DFT results

- BaPbAl4O8 (space group Imm2): r2SCAN average QTAIM charge of Ba 1.66 e, average QTAIM charge of Pb 1.43 e, average QTAIM charge of Al 2.56 e, average QTAIM charge of O -1.67 e
- CrNi5Rh2 (space group Pbam): r2SCAN chromium 3d density of states at the Fermi energy per eV per chromium atom 1.11, nickel 3d density of states at the Fermi energy per eV per nickel atom 1.17, rhodium 4d density of states at the Fermi energy per eV per rhodium atom 0.86
- Pd15CuBi4 (space group P4/mmm): r2SCAN ρ × λ (worst axis) 61.2 ×10⁻¹⁶ Ω m²
- La4MgNi (space group F-43m): r2SCAN real part of the relative permittivity at 633 nm -13, Im(ε) at 633 nm 20
- RbRuAsO6 (space group P312): r2SCAN average volume per atom 15.3 Å³/atom
- Li5Ce3S8 (space group R-3m): r2SCAN μ_Ce 0.39 Bohr magnetons
- Sr2Bi4Ti5O18 (space group P1): r2SCAN electron effective mass for density of states calculations 1.2 m0, electron effective density of states (Nc) at 300 K 3.3e+19 cm⁻³, energy separation between the two lowest conduction bands 0.18 eV, hole effective mass 4.6 m0, hole DOS effective mass 3.3 m0, valence-band effective DOS at 300 K 1.5e+20 cm⁻³
- MgAuZn11 (space group C2/m): r2SCAN average QTAIM charge of Mg 1.60 e, average QTAIM charge of Au -1.13 e, average QTAIM charge of Zn -0.04 e